First-principles data

ωB97M-V/C-PCM//B3LYP-D4 run on breaking of the Si-Sn bond in a cluster model of SiGeSn, SiH2(OH)-SnH3, on reaction with HF2⁻ in the aqueous phase, 3 further explicit waters, etchant at 1 mol/L, associative path (remark: this method missed its lab check) finished: Gibbs energy of the fifth transition state relative to the separated reactants (2 H transfers, 25 °C) = 2.7 kJ/mol, Gibbs energy of the product complex relative to the separated reactants (25 °C) = -87.3 kJ/mol